DFT results

Al$_4$Ni$_2$Co$_3$Ru$_3$ [P2/m, no. 10], (1 0 0) slab, film thickness 6.1 Å; r2SCAN (remark: doubtful); work function: 4.86 eV
SnIn$_2$ [C2/m, no. 12], (0 0 1) slab, film thickness 19.5 Å; BEEF-vdW; work function: 4.16 eV